Computed values

compound  symmetry  case  method  remark  formation energy [eV]
Sr3MgP  Pm-3m  neutral Sr vacancy, 40-atom cell, from the pure elements  optB88-vdW  -  1.9
orthorhombic WTaSe4  Pmma  neutral W-on-Se antisite (W_Se) (next to 2 Ta and 1 W), 24-atom cell, from the pure elements  r2SCAN+rVV10  -  4.7
rhombohedral Al4Ga4P7As  R3m  neutral Ga vacancy defect (v_Ga) (site 1 of 4), 48-atom cell, from the pure elements  HSE06  doubtful: it includes the strain energy of another functional's geometry  5.4
monoclinic Sn4Ge2S3Te3  Pm  neutral interstitial H (H_i), 24-atom cell, from the pure elements  PBEsol  -  1.1
tetragonal Ga7MgSr2  P-4m2  neutral Ga vacancy defect (v_Ga) (site 4 of 5), 30-atom cell, from the pure elements  r2SCAN-L  doubtful: it includes the strain energy of another functional's geometry  1.1
monoclinic HgAgPS4  Pc  neutral P vacancy defect (v_P), 28-atom cell, from the pure elements  r2SCAN  doubtful: it includes the strain energy of another functional's geometry  3.6
LaScZn4  F-43m  neutral Zn-on-Sc antisite, 24-atom cell, from the pure elements  PET-OMat-S (machine-learned potential)  -  0.7
triclinic NbTa3Hf3C7  P1  neutral Hf vacancy defect (v_Hf) (site 3 of 3), 28-atom cell, from the pure elements  LDA  doubtful: it includes the strain energy of another functional's geometry  7.3
La2PbI2  R-3m  neutral Pb vacancy, 35-atom cell, from the pure elements  r2SCAN+rVV10  doubtful: it includes the strain energy of another functional's geometry  3.2
triclinic Al2Ga2In3As7  P1  neutral Ga vacancy defect (v_Ga) (site 1 of 2), 28-atom cell, from the pure elements  r2SCAN  -  3.9
hexagonal Ga9Fe2La  P6/mmm  neutral Ga vacancy defect (v_Ga) (10-fold site), 24-atom cell, from the pure elements  PBEsol  -  1.6
rhombohedral FeLiO3  R-3  neutral Li vacancy defect (v_Li), 40-atom cell, from the pure elements  PBEsol  -  4.8